WC gives Pb2GeSe4 (space group P21/m) a m_e* of 0.26 m_0.
GLLB-SC predicts that Cd2HgZnS4 (space group Cm) has a m_e* of 0.14 m_0.
HLE16 predicts that HfZr2S3Se3 (space group Cm) (+1.6% biaxial (001) strain at constant perpendicular cell length) (remark: doubtful) has a m_e* of 0.92 m_0.
DFT-PBEsol predicts that ordered PbMgS0.5Se1.5 (space group P3m1) has a m_e* of 0.42 m_0.
DFT-r2SCAN predicts that In2O3 (space group Cmc21) ((001)-plane biaxial strain: -3%) has a m_e* of 0.30 m_0. When unstrained In2O3 (cubic, Ia-3) is measured, the electron mass is 0.3 m_e.
DFT-PBEsol gives B3P2As (space group P3m1) a m_e* of 0.31 m_0.
DFT-r2SCAN gives ordered HfSn0.5Ge0.5O4 (space group I-4m2) ([110], [001] shear strain component = +0.75%) a m_e* of 0.45 m_0.
r2SCAN+D3(BJ) gives CI3F (space group Pnma) (at p = 1.5 GPa) (remark: doubtful) a m_e* of 1.59 m_0.
MVS gives Ruddlesden-Popper Sr2SnO4 (space group I4/mmm) (at p = 1.5 GPa) a m_e* of 0.37 m_0.
DFT-PBEsol gives Cs2SnCl5Br (space group I4mm) (cell parameters taken from Cs2GeCl5Br) a m_e* of 0.46 m_0.
DFT-r2SCAN gives Al6Si5 (space group R-3c) a m_e* of 0.25 m_0.
DFT-r2SCAN predicts that RbPbRhF6 (space group F-43m) has a m_e* of 0.93 m_0.
DFT-PBEsol predicts that Fe4Sb4Se3S (space group P1) (at 5 GPa) has a m_e* of 0.83 m_0.
MS2 predicts that Cs6OSe2 (space group P-3m1) (on the lattice of Rb6OSe2) has a m_e* of 0.67 m_0.
mBJ gives Rb3TcO4 (space group I-42m) (+1% uniaxial strain along [100]) a m_e* of 3.33 m_0.
DFT-PBEsol gives BaCaBiF (space group P4/nmm) a m_e* of 0.71 m_0.
DFT-r2SCAN gives CaK2I4 (space group C2/m) (remark: doubtful) a m_e* of 0.75 m_0.
DFT-HSE06 predicts that Ba2BiAsO6 (space group R-3) (cell parameters taken from Ba2BiSbO6) (remark: doubtful) has a m_e* of 0.30 m_0.
WC gives B1 RbF (ε_[001] = +1%, uniaxial) a m_e* of 0.47 m_0.
GLLB-SC gives CaHfN2 (space group Pmmn) (remark: doubtful) a m_e* of 0.42 m_0.
DFT-PBEsol predicts that Pb2Cd3Se3Te2 (space group R3m) has a m_e* of 0.24 m_0.
MS-PBEl gives Ba2SrMoO6 (space group Fm-3m) a m_e* of 0.86 m_0.
DFT-PBEsol predicts that Li2Se (space group Pn-3m) has a m_e* of 0.36 m_0.
DFT-r2SCAN gives Li2GeS3 (space group Imm2) a m_e* of 0.43 m_0.
DFT-r2SCAN predicts that LiLa2CuO2S2 (space group P-4m2) (remark: doubtful) has a m_e* of 0.65 m_0.
MS1 gives CaSO (space group Imm2) a m_e* of 0.51 m_0.
optB88-vdW predicts that BaPdS2 (space group Cmcm) ((001)-plane biaxial strain: -2%) has a m_e* of 0.53 m_0.
HSE06+D3 gives CO2 (space group Pa-3) (uniaxially strained by +3% along [110], zero transverse strain) a m_e* of 0.71 m_0.
DFT-r2SCAN predicts that Sr4PBiS (space group I4mm) (at p = 2 GPa) has a m_e* of 0.15 m_0.
DFT-r2SCAN predicts that Fr3Cs2AgSbP (space group R3m) has a m_e* of 0.18 m_0.
TASK gives KAgO2 (space group Pmmm) ((001)-plane biaxial strain: -3%) a m_e* of 0.98 m_0.
r2SCAN+D3(BJ) predicts that C6H8O4 (space group P1) (remark: doubtful) has a m_e* of 2.57 m_0.